Calculated properties

With r2SCAN-D4//ωB97X-D3(BJ), we obtain for the gas-phase ion-pair formation e⁻ + SiMe2Ph → SiMePh⁺ + CH3⁻ + e⁻ (remark: not checked against measurements) a 0 K thermochemical threshold energy of 10.01 eV. With DFT (r2SCAN), we obtain for interstitial H near the interface of HfO2/SiO2 on Si(001) (6.5 Å from interface 1 into the Si, upper Si(001)–SiO2 interface, q = +1: bonded to 2 Si, q = -1: bonded to 1 Si) (remark: one site in one model; its depth differs with its charge; the same calculation in HSE06 missed its lab check) a Fermi energy relative to the Si VBM at which charge states +1 and -1 are equally stable of 0.57 eV. Calculations on the reaction CH3O3S* + H2 → MeSO3H + H* at a full inhibitor layer of methanesulfonic acid (bound by MeSO3H + OH* → CH3SO3* + H2O; 0.7 per nm²) on methyl-terminated amorphous SiO2 with residual OH (2.8 Si-CH3 and 1.4 OH per nm²), a model of SiOCH (1.45 nm² surface unit cell, gas-phase pressure of 10 Pa) with transition-state theory on ωB97M-V//r2SCAN+rVV10 (remark: r2SCAN+rVV10 missed its lab check on layers' densities and losses; one patch of a glass that a learned potential made; the slab may have a lower form) yield an Arrhenius activation energy at 250 °C, relative to the adsorbed state of 1.90 eV, a log10(k/s⁻¹) from the adsorbed state at 250 °C of -9.3, a decadic logarithm of the reverse reaction rate constant, k in s⁻¹, at 250 °C of 2.1, a kB T² d ln k_des/dT for the gaseous product at 250 °C of 0.45 eV, a log10 of the desorption rate constant of the gaseous product in s⁻¹ at 250 °C of 11.9 and a log10 of the reaction probability per impingement at T = 250 °C of -21.3. Calculations on the etch step (*N)2ZrF2 + H2O(g) → (*N)ZrF2(OH) + *NH (H2O breaking the Zr-N back bond; once the site has reacted with 1 HF; Zr in place of the reacting Si atom; the site also has a dative bond to *NH; the site also has a dative bond to *NH2) on β-Si3N4(0001) with 6.0 NH2 and 6.0 NH per nm² (1.50 nm² cell) with rev-vdW-DF2//r2SCAN+rVV10 (remark: not checked against measurements; other bonds change too) yield an energy change on forming the product from the separated reactants at the most favourable site identified of -0.88 eV.